Computed values

[PBEsol on rescaled r2SCAN geometries] Mo2C [Pbcn], S trapped at a vacancy of Mo (remark: not checked against measurements; the lowest interstitial has a host atom off its site, which may take a high barrier to reach; in the undisturbed crystal it would dissolve less, bind to vacancies more strongly and perhaps move faster): log10 of the vacancies per host atom needed to trap half of the S (100 °C) = -41.9, log10 of the vacancies per host atom needed to trap half of the S (400 °C) = -23.3, log10 of the vacancies per host atom needed to trap half of the S (800 °C) = -14.7
[PBEsol on rescaled r2SCAN geometries] platinum dialuminide [Fm-3m], S bound to the Al vacancy (remark: not checked against measurements; the lowest interstitial has a host atom off its site, which may take a high barrier to reach; in the undisturbed crystal it would dissolve less, bind to vacancies much more strongly and perhaps move faster): log10 of the vacancies per host atom needed to trap half of the S (100 °C) = -10.6, log10 of the vacancies per host atom needed to trap half of the S (400 °C) = -5.7, log10 of the vacancies per host atom needed to trap half of the S (800 °C) = -3.5